Simulation summary

Task: estimate the PBEsol ΔSCF on HSE06 geometries result for a Hf atom (bonded to 5 O at 1.96 to 2.17 Å; 6.1 Å from the defect's centre; 1.2 Å into the monoclinic HfO2 from the interface) at an O vacancy with added 2 H (charge +4; 0.5 Å into the amorphous SiO2 from the interface) in a stack of (001)-oriented monoclinic HfO2 on amorphous SiO2 (remark: atoms' shifts narrowly missed their lab check; one small model of the interface; atoms move off their sites; the passivant doesn't stay bonded at the defect; a final state kept from drawing electrons into an empty level; the frozen core made Hf's shifts 21% too large in test molecules).
Answer: shift in the hafnium 4f binding energy from its average in the interior of the monoclinic HfO2 in the structure without the defect 1.40 eV, Hf 4f initial-state BE shift relative to the average for atoms inside pristine monoclinic HfO2 1.28 eV and Hf 4f ΔBE, final-state part (ref. mean line inside defect-free m-HfO2) 0.12 eV